Computed values

Task: estimate the HSE06 result for thallium calcium nickel fluoride (Tl3CaNi2F9) (space group P-3m1, no. 164).
Answer: largest absolute integrated magnetization in any Ni atomic sphere 1.76 μ_B